First-principles data

Mn migration by the vacancy mechanism in WC (space group P-6m2) (on C's site, paired with a vacancy of C) was studied in DFT-r2SCAN (remark: this method missed its lab check), where its Ea for diffusion at constant cv equals 3.33 eV.
An O atom (bonded to 1 Ga and 2 Zn; 2.79 Å from the defect) at an O vacancy (charge 0; the missing O was bonded to 2 In and 2 Zn; nearest metals Zn at 1.7 Å, In at 1.7 Å, In at 2.3 Å, Zn at 3.0 Å and Ga at 3.5 Å) in amorphous oxide with a metal composition of In:Ga:Zn = 1:1:2 was studied in LAK on r²SCAN geometries (remark: such values missed their lab check; a learned potential made the glass; the structure isn't a minimum in HSE06), where its NQCC C_Q for ¹⁷O equals 4.36 MHz.
The reaction SiHCl3(g) → SiCl3* + H* (dissociative adsorption) at two neighbouring rebonded atoms at a step's foot (bare Si and bare Si) on otherwise H-passivated Si(001)-2×1 surface with rebonded SB steps (surface supercell of 4.73 nm²) was studied in r²SCAN+rVV10, where its R(Si-Si) in the transition-state geometry, new bond equals 3.07 angstrom, its transition-state interatomic distance of the H–Si bond made in the reaction equals 2.23 angstrom, its TS bond length of the Si–H bond that is cleaved equals 1.51 angstrom and its minimum possible magnitude of the imaginary frequency at the saddle point equals 150 cm^-1.
Within RPBE ΔSCF on r²SCAN+rVV10 geometries, a C atom (bonded to 4 C; C-C 1.51 to 1.54 Å) of gaseous 2,2,6,6-tetramethyl-3,5-heptanedione (enol) (Hthd) (free molecule) is found to have a C 1s BE (vs. E_vac, one-point calibration to experiment) of 290.91 eV and a C 1s XPS peak shift in binding energy, referenced to C with 4 bonded H neighbours in CH4 vapour of 0.07 eV.
the gas-phase ion-pair formation e⁻ + tBuF → CH3CFCH3⁺ + CH3⁻ + e⁻ (parent molecule: tert-butyl fluoride) was studied in ωB97M-V//ωB97X-D3(BJ) (remark: not checked against measurements), where its thermodynamic threshold (T = 0 K) equals 10.75 eV.
Within DFT-HSE06, La5Ru2 (space group C2/c) (r2SCAN-optimized geometry with lattice parameters b < c < a) is found to have a constant-mean-free-path ρλ (harmonic mean over the three principal axes) of 30.4 ×10⁻¹⁶ Ω m².
The reaction P-O + NH3 → P-NH2 + H-O of one molecule with one P-O bond in Si32P4O74 model of phosphosilicate glass with one phosphorus atom per eight silicon atoms (at the transition state for a representative 1.56 Å P–O bond, attacked P coordinated by 4 O, leaving O by 1 P and 1 Si at 143° to the bond) was studied in r²SCAN+rVV10 (remark: the glass is a bond-switching model; the highest of 2 saddles; the H passes by way of another atom; a higher saddle may lie on the way), where its imaginary frequency ωi of the unstable mode in an otherwise rigid glass equals 1109 cm^-1, its P(attacked)–O(leaving) distance equals 1.65 angstrom, its separation between the P under attack and the incoming molecule's N equals 1.95 angstrom, its internuclear distance r from the transferred H to the N of the attacking molecule equals 1.36 angstrom and its distance of the transferred hydrogen atom from the leaving oxygen atom equals 3.23 angstrom.
Within DLPNO-CCSD(T)/CBS//B3LYP-D4 plus ωB97M-V/SMD solvation, the aqueous cleavage of the Si-C bond of SiF3-CH3 (a cluster model of a low-k organosilicate) by F⁻ (1 further explicit water, etchant at 1 mol/L, associative path) (remark: this method missed its lab check; with so few waters the separated reactants lie too high, so the etchant seems too reactive) is found to have a free energy of the pre-reaction complex with respect to the isolated reactants at 25 °C of 30.8 kJ/mol, a ΔG of the first intermediate (adduct) vs. separated reactants at 25 °C of -48.0 kJ/mol, a ΔG of the second intermediate vs. separated reactants (adduct, 25 °C) of -8.9 kJ/mol, a Gibbs energy of the third transition state relative to the separated reactants (Si-C breaks and H transfer, 25 °C) of 91.9 kJ/mol and a G(product complex) − G(separated reactants) at 25 °C of -148.6 kJ/mol.
Within transition-state theory on ωB97M(2)//PBE0-D3(BJ), the gas-phase reaction SiH3(OEt) → SiH3(OH) + C2H4 (remark: not checked against measurements) is found to have a log10 of the high-pressure-limit rate constant in s⁻¹ at 200 °C of -15.8, a log10 of the high-pressure-limit rate constant in s⁻¹ at 300 °C of -10.6 and a log10 of the high-pressure-limit rate constant in s⁻¹ at 400 °C of -6.9.
Within scalar-relativistic r²SCAN, a single gas-phase pair of neutral In and La atoms (most stable electronic state found within the spin-unrestricted approach) is found to have a net number of unpaired spins at a separation of 0.9 Å of 4, a net number of unpaired spins at a separation of 1 Å of 0.00, a net number of unpaired spins at a separation of 1.1 Å of 0.00, a net number of unpaired spins at a separation of 1.2 Å of 0.00, a net number of unpaired spins at a separation of 1.3 Å of 0.00 and a net number of unpaired spins at a separation of 1.4 Å of 0.00.
pseudomorphic W on Ag(111) was studied in DFT-PBEsol (remark: the same calculation in r2SCAN+rVV10 missed its lab check on wetting), where its energy change per atom on transferring metal from its unstrained bulk to monolayer 1 (negative when it wets) equals 2.03 eV, its formation energy per atom of monolayer 2 relative to the unstrained bulk metal equals -0.04 eV, its formation energy per atom of monolayer 3 relative to the unstrained bulk metal equals 0.44 eV, its formation energy of the first monolayer per unit area, from the bulk metal and the bare substrate equals 4.56 J/m², its mean adatom binding energy in the first ML, gas-phase atom reference (positive = bound) equals 7.12 eV and its energy per atom for the first ML to go subsurface, under the outermost substrate layer equals -0.52 eV.
Within r²SCAN (VASP), Te on P's site at the coherent twin boundary on (111) in gallium monophosphide (space group F-43m) (rotation-type twin, total supercell charge +1) (remark: not checked against measurements; uncertain by about 0.005 eV from the potential step across the fault) is found to have a dopant segregation energy at the site closest to the fault plane, taken from the side of the polar fault with the lower dopant energy, negative values meaning segregation is favored of -0.040 eV.
CaTiO3 (perovskite, 8 f.u. cell, 1 Mg in place of Ca) (stress-free, space group Pm, pseudocubic axes a ≤ b ≤ c) was studied in DFT (LDA) (remark: not checked against measurements), where its a-axis lattice constant equals 3.751 angstrom, its b-axis length equals 3.751 angstrom, its c-axis lattice constant equals 3.756 angstrom, its Vf.u. equals 52.85 Å^3, its average bond angle at anions shared by neighboring octahedra equals 150.9 degrees and its maximum lattice angle deviation from 90° equals 1.3 degrees.
Within PBEsol on HSE06 geometries, substitutional carbon on the oxygen site in quartz (silicon(IV) oxide) (space group P3221) (charge 0, spin 1, about C1 symmetry, nucleus: Si with 3 O at 1.61 to 1.62 Å and 1 C at 1.79 Å, 1.79 Å from the atom with the most spin, the higher in isotropic coupling's size of 2 such) is found to have a spin density integrated over the atom's Voronoi cell of 0.049 electrons.
an isolated slab with 8 metal-atom layers built from bulk P21/c Hf0.5Zr0.5O2 in the (011) orientation (layer-by-layer Hf/Zr alternation, 3 O-to-NH substitution(s) per surface in a 38 Å² cell) was studied in r²SCAN+rVV10 (remark: not checked against measurements; sensitive to the arrangement of H), where its ⟨q_Bader⟩ of cations in cation layer 7 (numbered from the higher-E_vac side) equals 2.59 e and its ⟨q_Bader⟩ of cations in cation layer 8 (numbered from the higher-E_vac side) equals 2.52 e.
Within DFT-r2SCAN, the bcc W(110) / Ti-terminated C49 TiSi2(010) junction (bottom-up layer order, 9:5 surface-cell ratio, up to 1.8% applied strain, close-packed rows parallel) (remark: this method missed its lab check; an idealized interface; a lower structure may exist) is found to have a Wa for TiSi2 over W of 4.23 J/m².